With MS2, we obtain for orthorhombic tungsten ditelluride (space group Pmn2_1, orthorhombic) a cell volume per atom of 27.0 A^3/atom.